[DFT-r2SCAN] Ba₈AcZn₃Ta₆O₂₇ in P3̄1m, #162: volume per atom = 13.7 A^3/atom